PBEsol ΔSCF on r²SCAN+rVV10 geometries gives an O atom (in HO2; bonded to O, and to 2 Zn of the surface) of the adsorbed product of the step OH* + H2O2 → OOH* + H2O on hydroxylated wurtzite ZnO(0001), with 5.6 bridging OH per nm² (coverage 0.92 per nm²) (remark: not checked against measurements; the slab has an unscreened polarization field; the product may have lower forms; less sure, as electrons probably drifted into a level that the hole pulls down) an O 1s core-level shift (CLS) referenced to the O with H and O as bonded neighbors in isolated gas-phase H2O2 of -6.14 eV.
HSE06 ΔSCF on r²SCAN geometries predicts that an O atom (neighbours Ga at 1.80 Å (which has 4 O), Ga at 1.80 Å (4 O); 2.58 Å from the defect) at an O vacancy with one H 2.9 Å away (charge -1; as H on metal; the missing O was bonded to 3 Ga; the metals nearest to the vacant site are Ga at 1.5 Å, Ga at 1.6 Å, Ga at 2.1 Å, Ga at 3.1 Å and Ga at 3.5 Å) in amorphous Ga-Zn oxide (Ga:Zn = 5:1) (remark: not checked against measurements; a learned potential made the glass; metals trap two of the electrons; without the cell's charged background, about 0.2 eV higher per unit of positive charge) has a core-electron binding energy shift ΔCEBE of O 1s from the O mean in the defect-free film of -0.76 eV.
HSE06 ΔSCF on r²SCAN+rVV10 geometries gives an O atom (in C6H13O3V; bonded to C and V; accepting an H bond from O) of the adsorbed product of the step O-VO(OiPr)2* + H → O-VO(OiPr)(OCMe2)* + H2 (earlier: VO(OiPr)3 binds at O-H and loses OiPr as iPrOH) on α-cristobalite SiO2(101) surface with 4.9 single silanol groups per nm² (surface coverage 0.61 nm⁻²) (remark: not checked against measurements; the product may have lower forms) a core-level O 1s binding-energy shift (relative to O bonded to C and V in gaseous VO(OiPr)3) of -0.63 eV.
PBEsol ΔSCF on r²SCAN geometries predicts that an O atom (bonded to 4 Al at 1.84 to 2.08 Å; 2.5 Å from the defect's centre; 4.4 Å into the amorphous Al2O3 from the electrode's outer plane) at an O vacancy (3.7 Å into the amorphous Al2O3 from the electrode's outer plane) in a stack of Mo(110)/a-Al2O3/Mo(110) (+6.2 O/nm²) (remark: atoms' shifts narrowly missed their lab check; one small model of the interface; the stack has a lower, rebuilt form) has an O 1s binding energy shift with respect to the same atom without the defect of 0.01 eV, an O 1s initial-state shift referenced to the same atom without the defect of 0.29 eV and a ΔEB^final(O 1s), screening term only, vs. the same atom without the defect of -0.28 eV.
HSE06 ΔSCF on r²SCAN+rVV10 geometries gives an O atom (bonded to C, and to Al of the surface) of intact adsorbed acetic acid on partially F-terminated AlN(0001) (three F to every four top Al atoms) (surface coverage 1.00 nm⁻²) (remark: not checked against measurements; the slab has an unscreened polarization field; a bond of the surface opens) an O 1s core-level shift (CLS) from the line of O bound to C in gas-phase AcOH of 1.95 eV.
r²SCAN ΔSCF gives an O atom (of a hydroxyl; neighbours Zn at 1.98 Å (which has 4 O), In at 2.15 Å (5 O), Zn at 2.20 Å (4 O); H at 1.004 Å; 1.0 Å from the defect) at interstitial H (charge +1; as a hydroxyl; nearest metals Zn at 2.5 Å, Zn at 2.5 Å, In at 2.6 Å, Zn at 2.9 Å and Zn at 2.9 Å) in amorphous In-Zn-O with In:Zn = 1:1 (remark: a learned potential made the glass; without the cell's charged background, about 0.2 eV higher per unit of positive charge) a core-electron binding energy shift ΔCEBE of O 1s from the O mean in the defect-free film of 1.91 eV.
LAK ΔSCF on r²SCAN geometries gives an O atom (neighbours Ga at 1.84 Å (which has 4 O), Ga at 1.86 Å (5 O), In at 2.05 Å (6 O); 3.53 Å from the defect) at an O vacancy with one H 4.3 Å away (charge -1; as H on metal; the missing O was bonded to 2 In and 1 Ga; the metals nearest to the vacant site are In at 1.8 Å, In at 2.0 Å, In at 2.2 Å, In at 2.3 Å and In at 3.8 Å) in amorphous In-Ga-O with In:Ga = 2:1 (remark: not checked against measurements; a learned potential made the glass; it may ionize in a larger cell; metals trap two of the electrons, and in HSE06 such forms are almost never as stable as charge +1; without the cell's charged background, about 0.2 eV higher per unit of positive charge) a core-electron binding energy shift ΔCEBE of O 1s from the O mean in the defect-free film of -0.53 eV.
r²SCAN ΔSCF on HSE06 geometries gives an O atom (bonded to 2 Si at 1.64 Å with an angle of 123°; 5.8 Å from the defect's centre; 3.8 Å into the amorphous SiO2 from the other interface) at interstitial H (charge +1; 3.1 Å into the amorphous SiO2 from the interface) in a stack of nitrided SiO2 on 4H-SiC(11-20) (remark: atoms' shifts narrowly missed their lab check; one small model of the interface) an O 1s CLS vs. mean BE inside defect-free a-SiO2 of 0.58 eV.